Simulation summary

Crystal	Symmetry	Case	Theory	Result
Cs3Au3P2	R-3m, No. 166	-	DFT (PBEsol)	elastic stiffness constant C13 19.78 GPa; elastic stiffness constant C33 52.03 GPa; elastic stiffness constant C44 6.46 GPa; Poisson's ratio (Voigt–Reuss–Hill average) 0.357; polycrystalline longitudinal elastic wave velocity v_l 2.095 km/s; speed of sound (shear waves, polycrystal) 0.987 km/s
Hf2MnRu	Fm-3m, No. 225	on the lattice of Ta2MnRu	DFT (r2SCAN)	magnetic moment 0.1 Bohr magnetons per atom